First-principles data

## (11-20) facet of α-AlF3, reaction Al* + 3 F* + SiBr4(g) → Al vacancy + AlF2Br(g) + SiFBr3(g) at a top Al atom (originally bonded to 5 F), surface area of 1.39 nm² per cell
HSE06-D3(BJ)//r²SCAN+rVV10 results
remark: r2SCAN+rVV10 missed its lab check on which materials etch
overall reaction energy, normalized per atom removed: 3.64 eV